First-principles data

ZrV2Ge2 (P4/mbm) by r²SCAN+rVV10 → DOS within ~0.4 eV of E_F 0.579 states/eV per atom
BaNi3Zn2 (P6/mmm) by HISS → DOS within ~0.4 eV of E_F 0.286 states/eV per atom
ScTiIrNi (110) (F-43m), 6.6-Å-thick slab by DFT-HSE06 → DOS within ~0.2 eV of E_F 0.601 states/eV per atom
MgCdZn3Te5, film with its surfaces parallel to the (010) planes, about 9 Å thick, orientation given in the ordered crystal's axes, with oxygen in place of the outermost tellurium by optPBE-vdW → calculated minimum direct band gap 1.012 eV
niobium diphosphide (NbP2) (C2/m), (110) face, 12.0-Å-thick slab by DFT-PBEsol → surface formation energy 1.77 J m-2
La2Fe3 (P-3m1), (10-10) surface, 7.0 Å film by HISS → DOS within ~0.2 eV of E_F 0.427 states/eV per atom, spin polarization near the Fermi level -0.20 %, max. atomic spin moment m_s 2.815 Bohr magnetons
Y8RuIrSe6 (Immm) by PET-MAD-S 1.6 (machine-learned potential) → Voigt–Reuss–Hill shear modulus 31.86 GPa, Young's modulus E in the Hill approximation 81.41 GPa, maximum zone-centre vibrational frequency of the computational cell 180.5 cm^-1, Y4IrSe3–Y4RuSe3 mixing energy (Cmmm endmembers as reference) 1.996 meV atom⁻¹, ν_H 0.277, longitudinal wave velocity of the polycrystalline aggregate 4.074 km s⁻¹
Sr2ScRuO6 (C2/m), point defect O_i^×, cell size N_atoms = 30 by B3LYP (remark: not the ground state) → calculated widest gap in the density of states around E_F 2.098 eV, calculated energy gap between occupied and unoccupied states 2.098 eV, net μ_spin per cell 9 Bohr magnetons, max. atomic spin moment m_s 1.773 Bohr magnetons
ordered Hg0.5Zn0.5S (Cm) by DFT-PBEsol → incompressibility 69 GPa
YAgSSe (P21), point defect As_Se, 1 out of 8 by r²SCAN-L → max. atomic spin moment m_s 0.164 Bohr magnetons
Al2TaNbO8 (Cm), point defect Zn_Al (site 1 of 2), 1 out of 8 by DFT-r2SCAN → lattice parameter a 12.24 Å, lattice parameter b 3.777 Å, lattice parameter c 6.486 Å, average distance from the impurity site to the 6 nearest atoms 2.027 Å, lattice volume change on a per-atom basis 1.189 %
Y3AlC3 (Pmma), point defect Ga_Al, 1 out of 4 by DFT-r2SCAN → lattice parameter a 7.053 Å, lattice parameter b 3.583 Å, lattice parameter c 9.934 Å, mean separation between the doped site and its nearest neighbour (NN) 2.051 Å, lattice volume change on a per-atom basis -0.304 %
Cs2Y2S3Te (P3m1) by PET-OMAD-S (machine-learned potential) (remark: without LO-TO splitting) → highest-frequency Γ mode without LO–TO splitting 279 cm^-1
cubic Rb3Bi (110), 6.3-Å-thick slab by DFT-HSE06 → CBM depth below vacuum 1.92 eV
Tl2RuCl2Br4 (C2/m), (001) surface, 11.6 Å film by DFT-HSE06 (remark: doubtful: this k-mesh is coarse for a metal) → VBM depth below vacuum 6.56 eV
TiAu4Zn3 (Cmmm) by BEEF-vdW → optical reflectivity at a wavelength of 589 nm 65.08 %, n(589 nm) 2.696, extinction coefficient κ (λ = 589 nm) 4.149, n(193 nm) 1.153, extinction coefficient κ (λ = 193 nm) 1.737
Sn4PtS3Se7 (Cm) by rVV10 → formation energy per atom -0.37 eV per atom
InGa5PAs5 (Cm) by PET-OMat-S (machine-learned potential) → formation energy per atom -0.32 eV per atom
ordered Sn0.25Si0.25Ge0.5 (Pmm2), point defect v_Ge^× (site 3 of 6), 32-site supercell, all Δμ = 0 relative to the elemental phases by AM05 (remark: doubtful: it includes the strain energy of another functional's geometry) → formation energy 2.21 eV
Mg3RhAg (Cmcm), point defect v_Rh^×, 30-site supercell, all Δμ = 0 relative to the elemental phases by DFT-r2SCAN → formation energy 1.33 eV
Cs2CdAsH (P21/m) by PET-OMat-S (machine-learned potential) → minimum optical phonon frequency ω_min at the Γ point (imaginary modes negative) 29.86 cm^-1
HfTiBi (Pnma), neutral Bi vacancy, 24-atom cell by SOGGA11 → DOS within ~0.4 eV of E_F 0.930 states/eV per atom
zinc selenide (ZnSe) (R3m) by OFR2 → calculated widest gap in the density of states around E_F 1.485 eV, calculated energy gap between occupied and unoccupied states 1.485 eV [measured: ZnSe (cubic (Td)): band gap = 2.82 eV (single crystal, direct)]
Pt2B (010) (Fddd), 6.4-Å-thick slab by MS1 (remark: doubtful) → DOS within ~0.2 eV of E_F 0.427 states/eV per atom
Ca2HfPt7P3 (F222), Co substituting for Pt (site 2 of 4), 1 in 14 by DFT-PBEsol → DOS within ~0.4 eV of E_F 0.373 states/eV per atom
PdPtGe (P3m1) by DFT-PBEsol → minimum optical phonon frequency ω_min at the Γ point (imaginary modes negative) 80.13 cm^-1
Ni5ZnP (P4/mmm) by r²SCAN+SOC → DOS within ~0.4 eV of E_F 0.909 states/eV per atom
lithium niobate-type magnesium titanate by MACE-MPA-0 (machine-learned potential) → Voigt–Reuss–Hill shear modulus 75.82 GPa, Young's modulus E in the Hill approximation 195.6 GPa, C11 296.8 GPa, C12 116.6 GPa, C13 83.88 GPa, C33 245.8 GPa
BaRuO4 (I41/a) by AM05 (remark: not the ground state) → total magnetic moment per atom 0.33 μB/atom
Cd4Hg2Se5Te (Cm), point defect v_Se^× (site 3 of 5), cell size N_atoms = 36 by DFT-r2SCAN → mean outward displacement of first-shell atoms from the defect site -0.121 Å, max. displacement of host atoms 2.091 Å
ordered SnS1.5Se0.5 (C2/m), freestanding sheet, 2 ML by TASK → CBM depth below vacuum 4.85 eV
NbW (001) (P4/nmm), 12.9-Å-thick slab by DFT-HSE06 (remark: doubtful: it includes the strain energy of another functional's geometry) → surface formation energy 3.15 J m-2